Calculated properties

Be2SSe (space group I-42d) by GLLB-SC -> directional harmonic mean hole mass ⟨1/mh*⟩⁻¹ 0.617 m_e